When Ir7Ni intermetallic (Fm-3m) is calculated with GGA-PBEsol, the magnetic moment is 0.25 μB per atom.

We ran GGA-PBEsol on cesium europium telluride (CsEuTe2) (P63/mmc) (uniaxial strain ε = -1.2% along [0001]) and found that its magnetic moment is 1.51 μB per atom.

We ran HSE on nickel vanadium oxide (NiVO4) (P2/c) (at a pressure of 6 GPa) and found that its magnetic moment is 0.17 μB per atom.

We ran HISS on Sc2FeZn4Ge2 (I4/mmm) and found that its magnetic moment is 0.31 μB per atom.